r2SCAN meta-GGA run on TiHg in P4/mmm finished: modulus of rigidity = 52 GPa, Young's modulus of elasticity = 136 GPa
r2SCAN+U run on CrTc2O2F7 in C2/c, monoclinic finished: modulus of rigidity = 42 GPa, Young's modulus of elasticity = 92 GPa
r2SCAN meta-GGA run on Sr4SiSe2 in Pmmn, orthorhombic finished: calculated density = 3.77 g cm⁻³, atomisation energy per atom = 3.90 eV/atom, N(E_F) = 0.30 per eV per atom
r2SCAN meta-GGA run on Na2Se2O7(011) surface in Pnma, orthorhombic finished: surface energy γ = 0.17 J m⁻²
r2SCAN meta-GGA run on Ga2ZrO5 in C2/m, monoclinic finished: magnetization M = 0.00 Bohr magnetons per atom
r2SCAN+rVV10 run on Hg2Ru2O7 pyrochlore finished: bulk modulus B_0 = 188 GPa
r2SCAN meta-GGA run on Ag4ZnS3 in Pca21 finished: formation enthalpy = -0.33 eV/atom
r2SCAN+rVV10 run on Bi2MnHfS6 in P21/c, monoclinic finished: mean atomic volume = 22.9 Å³ per atom
r2SCAN meta-GGA run on MnTi3N3 in P4/nmm, tetragonal (remark: the magnetic order is undecided) finished: largest atomic magnetic moment = 2.63 μ_B, magnetic polarization J = 0.00 T, absolute value of the spin polarization at E_F = 0.00 %
GW (G0W0 from HSE06) run on Na2Cd3S6 in C2, monoclinic finished: computed E_gap = 2.41 eV
r2SCAN meta-GGA run on K2Ba2GaGe2 in Pm, monoclinic finished: calculated density = 3.15 g cm⁻³, energy above the lowest-energy combination of other phases = 15 meV per atom, atomisation energy per atom = 2.81 eV/atom, N(E_F) = 0.44 per eV per atom
r2SCAN meta-GGA run on Ni2CuC2 in P-3m1, trigonal (remark: the magnetic order is undecided) finished: magnetization M = 0.21 Bohr magnetons per atom